Calculated properties

| crystal | space group | functional | remark | energy relative to the composition-weighted average of Ti<sub>3</sub>Ru<sub>4</sub>Al and Ti<sub>3</sub>Co<sub>4</sub>Al in their I4/mmm forms [meV per atom] |
|---|---|---|---|---|
| Ti<sub>6</sub>CoRu<sub>7</sub>Al<sub>2</sub> | #5 | r2SCAN+rVV10 | doubtful: it includes the strain energy of another functional's geometry | -0.475 |